Compound  Symmetry  System  Method  Remark  Result
BaMgC2N4  R-3m, No. 166  -  HSE  doubtful  reciprocal of the direction-averaged inverse hole effective mass 0.982 mₑ
Sn3GeO8  Pmmm  +0.5% biaxial strain in the (010) plane  LDA  -  reciprocal of the direction-averaged inverse hole effective mass 1.646 mₑ
WTe2  P-6m2, No. 187  -  rev-vdW-DF2  doubtful: two programs disagree under rev-vdW-DF2  reciprocal of the direction-averaged inverse hole effective mass 1.742 mₑ
double perovskite Ca3WO6  -  uniaxial strain ε = +1.2% along [100]  r²SCAN  doubtful  reciprocal of the direction-averaged inverse hole effective mass 3.887 mₑ
C10H12N2Se4  P-1, No. 2  -  r2SCAN+D3(BJ)  doubtful  reciprocal of the direction-averaged inverse hole effective mass 2.294 mₑ
Pb3Ti2SnO9  Cm, No. 8  uniaxially strained by -4.5% along [001], zero transverse strain  AM05  -  reciprocal of the direction-averaged inverse hole effective mass 0.550 mₑ
Mg2Pb2P3As  C2, No. 5  -  r²SCAN  -  reciprocal of the direction-averaged inverse hole effective mass 0.184 mₑ; G_VRH 23.89 GPa; isotropic Young's modulus in the Voigt–Reuss–Hill (VRH) scheme 62.21 GPa; polycrystalline Poisson's ratio ν (Hill average) 0.302; longitudinal wave velocity of the polycrystalline aggregate 4.176 km/s
K2SrTa2O7  I4/mmm  -3% uniaxial strain along [110], other dimensions held  GGA-PBEsol  -  reciprocal of the direction-averaged inverse hole effective mass 1.855 mₑ; strain energy 10.73 meV atom⁻¹; σ_uniaxial (tensile > 0) -8.257 GPa